The recoil ejection of F from the surface of fluorinated monoclinic HfO2(-111) with 18.3 × 10¹⁴ F atoms/cm² (kick 25° from the outward normal at a random open azimuth to the outermost F, which has 1 F-Hf bond to the surface, 1.31 nm² cell at 0 K) was studied in HSE06 on r2SCAN geometries (remark: not checked against measurements), where its frozen-atom removal energy (to take neutral F far away with every atom frozen) equals 6.90 eV.